Simulation summary

optB88-vdW//rev-vdW-DF2 run on loss of one H from BH2OC(CH3)(CHC(CH3)(O))* to form BHOC(CH3)(CHC(CH3)(O))* and H* on molybdenum (111) (remark: not checked against measurements) finished: ΔE_rxn (species adsorbed separately) = -0.41 eV
RPBE//rev-vdW-DF2 run on CH3O(ads) → CH3(ads) + O(ads) on Si-terminated TaSi2(10-12) (remark: not checked against measurements; the surface itself rearranges) finished: ΔE_rxn (species adsorbed separately) = -1.10 eV
r2SCAN+rVV10//rev-vdW-DF2 run on the reaction Rh(EtCp)(chd)* + O* → Rh(cyclo[C(CHCH3)CHCHCHCH])(chd)* + OH* on Rh(211), chd: 1,3-cyclohexadiene (remark: this method puts whole depositions too far uphill; the slab's lower magnetic state isn't used) finished: ΔE_rxn (species adsorbed separately) = -1.62 eV
optB88-vdW//r2SCAN+rVV10 run on bare Ru(0001), reaction Hf(NEtMe)4 → C12H31HfN4* + H* (by C-H scission; Hf(NEtMe)4 = tetrakis(ethylmethylamido)hafnium) at a full inhibitor layer of (dimethylamino)trimethylsilane (bound by SiMe3(NMe2) → SiC5H14N* + ½ H2; 1.9 per nm²), 1.57 nm² cell (remark: not checked against measurements; the inhibitors move aside, over an unknown barrier) finished: adsorbed-product state energy with respect to the isolated reactants = -0.80 eV
r2SCAN+rVV10//rev-vdW-DF2 run on the reaction CH3CNHCH2* → CH3CNCH2* + H* on Ni-terminated δ-Ni2Si(100) (axes b < a < c) (remark: not checked against measurements) finished: ΔE_rxn (species adsorbed separately) = 0.23 eV
rev-vdW-DF2 run on SiHF2* dissociation to SiF2* and H* on C54-phase TiSi2(131) with mixed Si/Ti termination (indexed with a < b < c) (remark: not checked against measurements) finished: ΔE_rxn (species adsorbed separately) = 0.14 eV
r2SCAN+rVV10 run on Re(0001) with a terrace Cl density of 1.0 per nm², etch step *Re + *Cl → ReCl(g) (the Re is an adatom, and takes Cl from the terrace), 1.05 nm² supercell (remark: not checked against measurements) finished: reaction energy excluding product desorption = -0.21 eV
ωB97M-V//r2SCAN+rVV10 run on a-HfO2 with a surface OH coverage of 6.7 per nm², reaction [C6H13S]* + HfCp(NMe2)3 → NMe2* + [C6H13S]Hf(C5H5)(NMe2)2 (HfCp(NMe2)3 = (cyclopentadienyl)tris(dimethylamido)hafnium) at a full inhibitor layer of hexanethiol (bound by HexSH + OH* → C6H13S* + H2O; 4.2 per nm²), surface cell area 1.19 nm² (remark: not checked against measurements; one patch of a glass that a learned potential made; other bonds change too; the separated products may be too high) finished: ΔE, separated reactants → separated products = 1.03 eV